DFT results

* HfCr2 (Fd-3m): HISS Poisson's ratio (Hill average) 0.396, longitudinal speed of sound in a polycrystal 5.160 km/s, transverse speed of sound in a polycrystal 2.140 km/s, elastic Debye temperature 296.9 K
* rock-salt SrO (Fm3̄m): DFT-r2SCAN Poisson's ratio (Hill average) 0.236, longitudinal speed of sound in a polycrystal 5.903 km/s, transverse speed of sound in a polycrystal 3.469 km/s, elastic Debye temperature 442.9 K; vs observed: Poisson's ratio 0.21, longitudinal speed of sound 5.674 km/s (300 K, Hill average of single-crystal elastic constants), transverse speed of sound 3.43 km/s (rock salt, polycrystal), Debye temperature 438.5 K (rock salt, 296 K, from elastic constants, Hill average of single-crystal elastic constants, ultrasonic pulse)
* TaMoMnGe (F4̄3m): PET-OMat-S (machine-learned potential) Poisson's ratio (Hill average) 0.343, longitudinal speed of sound in a polycrystal 4.841 km/s, transverse speed of sound in a polycrystal 2.367 km/s, elastic Debye temperature 321.1 K
* LiCo₂Si (Fm3̄m): DFT-r2SCAN Poisson's ratio (Hill average) 0.214, longitudinal speed of sound in a polycrystal 7.627 km/s, transverse speed of sound in a polycrystal 4.599 km/s, elastic Debye temperature 705.4 K